Calculated properties

Calculations on substitutional Ag on the Pb site in beta-PbO (No. 57) (1 in 16) with MACE-MPA-0 (machine-learned potential) (remark: doubtful: it includes the strain energy of another functional's geometry) yield a substitutional energy of 2.37 eV.